First-principles data

- strontium titanium nickel arsenide (SrTiNiAs2) (I-4m2, no. 119): PET-OMat-S (machine-learned potential) lowest optical phonon at the zone centre (negative if imaginary) 92.83 cm⁻¹
- 2H-ScCuO2 (P63/mmc), +3.38% shear strain between [0001] and [11-20]: r2SCAN lowest optical phonon at the zone centre (negative if imaginary) 48.01 cm⁻¹
- Cd5ZnSeS3Te2 (Cm, no. 8), (010) biaxial strain, ε∥ = -3%, ε⊥ = 0: PBEsol lowest optical phonon at the zone centre (negative if imaginary) 23.24 cm⁻¹
- antiperovskite tetracobalt nitride, +3% (111) biaxial strain: SevenNet-0 (machine-learned potential) lowest optical phonon at the zone centre (negative if imaginary) 82.87 cm⁻¹
- rubidium potassium sodium phosphide (RbKNaP) (P6_3mc, no. 186): r2SCAN lowest optical phonon at the zone centre (negative if imaginary) 51.82 cm⁻¹
- magnesium cadmium oxide (MgCd4O5) (I-4, no. 82): PBEsol0+SOC lowest optical phonon at the zone centre (negative if imaginary) 86.02 cm⁻¹
- hafnium molybdenum antimonide (Hf2MoSb) (P4/mmm, no. 123): PBEsol lowest optical phonon at the zone centre (negative if imaginary) 86.69 cm⁻¹, resistivity from phonons at 300 K (in the basal plane) 36.45 μΩ cm, resistivity from phonons at 300 K (along c) 21.58 μΩ cm, electron-phonon coupling constant λ 0.524, electrons' mean free path at 300 K 4.175 nm
- titanium osmium silicide (TiOs2Si) (Fm-3m, no. 225): r2SCAN lowest optical phonon at the zone centre (negative if imaginary) 204.7 cm⁻¹
- yttrium vanadium sulfide (YVS4) (I4_1/amd, no. 141): PET-OMAD-S (machine-learned potential) lowest optical phonon at the zone centre (negative if imaginary) -31.92 cm⁻¹
- sodium lithium indium iodide (Na2LiInI4) (I4/mmm, no. 139): PET-OMat-S (machine-learned potential) lowest optical phonon at the zone centre (negative if imaginary) -118.9 cm⁻¹
- Sn2Ge3S2Te3 (Cm, no. 8), +1% uniaxial strain parallel to [100]: PET-MAD-S 1.6 (machine-learned potential) lowest optical phonon at the zone centre (negative if imaginary) 37.04 cm⁻¹
- B19 MoIr, -2% (001) biaxial strain: r2SCAN lowest optical phonon at the zone centre (negative if imaginary) 117.6 cm⁻¹
- BeHgGeS4 (I-4): HSE06 lowest optical phonon at the zone centre (negative if imaginary) 60.39 cm⁻¹
- SnGeO4 (P21212): r2SCAN lowest optical phonon at the zone centre (negative if imaginary) 160.4 cm⁻¹, mean lattice thermal conductivity at 300 K 15.79 W/(m K), mean lattice thermal conductivity at 300 K with a single isotope of each element 16.15 W/(m K)
- calcium cadmium zinc selenide (CaCdZn2Se4) (Pmm2, no. 25): PBEsol lowest optical phonon at the zone centre (negative if imaginary) 22.88 cm⁻¹
- 2H-NbSe2 (P63/mmc), +3% biaxial strain in the (0001) plane: HSE06+D3(BJ) lowest optical phonon at the zone centre (negative if imaginary) 20.65 cm⁻¹